First-principles data

Ca6GeO8 (Fm-3m) by HSE (remark: with a line 84% as strong at 307 cm⁻¹) → wavenumber of the most intense infrared band calculated with HSE06 274 cm^-1
TlLaI (R-3m), (0001) surface by r²SCAN+rVV10 → ionization potential (IP) 4.2 eV
AgBe2AlTe4 (I-42m) by perturbation theory (r²SCAN) → electronic contribution to the dielectric constant as entered in AMSET 7.4
PtSbP (Pbca) by HSE06+D3 → theoretical energy band gap 0.9 eV
Rb2Ti6O13 (C2/m) by r²SCANh → magnetic moment per atom 0.0 μ_B/atom
Sc2GeI2 (R-3m) by r²SCAN+rVV10 → rigidity modulus 19 GPa, E-modulus 47 GPa
Nb2As3 (C2/m) by r²SCAN → rigidity modulus 59 GPa, E-modulus 147 GPa
BiScS2 (R-3m) by r²SCAN+rVV10, with independent particles → imaginary part of the film's refractive index at 248 nm 1.59, film refractive index at 248 nm 1.87